Calculated properties

Within MS-B86bl, an Al5AuRu4(1 0 1) slab [P4/mmm] (8.9 Å thick layer) is found to have a DOS within ~0.2 eV of EF of 0.535 states/eV per atom.
Within DFT-r2SCAN, a (100) film of InGaN2 (about 8 Å thick ({11-20} on the underlying hexagonal axes)) is found to have a valence band maximum below the vacuum level of 5.50 eV.